Within DFT (r2SCAN), Mo replacing Ni at the Σ5 (310) symmetric tilt boundary about [001] in fluorite-structured NiSi2 (Ni substitutional site, 1.9 Å off the boundary plane, 1 solute/0.92 nm²) (remark: not checked against measurements) is found to have a solute binding energy relative to a substitutional site in bulk NiSi2, negative if bound of 0.31 eV.